Calculations on a substitutional Os impurity at the Zr site (Os_{Zr}) in m-zirconium oxide (charge +2, spin 1, about C1 symmetry, nucleus: Os with 7 O at 1.88 to 2.10 Å, part of the defect and with the most spin) with DD-PBE0 on HSE06 geometries (remark: transition-metal guests' couplings missed their lab check; much of the isotropic part may be the PAW potential's error; the PAW potential made test molecules' isotropic parts too large; the orbital term is left out, and may be large; the isotropic part lacks core polarization) yield a ¹⁸⁹Os isotropic hyperfine coupling constant of -318 MHz.